Simulation summary

compound & case & functional & remark & NQCC C_Q for ²H [MHz] & quadrupolar asymmetry parameter ηQ \\
\hline
a-InGaZnO4 (cooling rate 270 K/ps) & H atom (of a hydroxyl; nearest O at 0.979 and 2.11 Å; its O has Zn at 2.04 Å (which has 4 O), Zn at 2.08 Å (4 O), Ga at 2.17 Å (3 O)) at interstitial H (charge -1; as a hydroxyl; nearest metals Zn at 2.4 Å, Zn at 2.5 Å, Ga at 2.5 Å, Zn at 2.9 Å and Zn at 3.1 Å) & LAK on r²SCAN geometries & such values missed their lab check, which had only other elements; a learned potential made the glass; metals trap two of the electrons, and in HSE06 such forms are almost never as stable as charge +1 & 0.254 & 0.06 \\